Computed values

Fm-3m PbSe(110) on P3221 SiO2(01-11); r2SCAN+rVV10 with HSE06 band edges (remark: this method missed its lab check); conduction band lineup (PbSe measured from SiO₂): -4.04 eV
BeS(111)A on top of BAs(111)B, lattice match 4; hybrid DFT (HSE06) (remark: not checked against measurements); conduction band lineup (BeS measured from BAs): 0.45 eV